Task: estimate the band alignment in G0W0 (on r²SCAN's bands) result for a BeGa2Te4(102) slab (I-4, #82) (against: TiO2).
Answer: G0W0 valence band offset (hole barrier) from rutile TiO2 -2.02 eV and lower of the G0W0 electron and hole injection barriers from rutile TiO2 -2.02 eV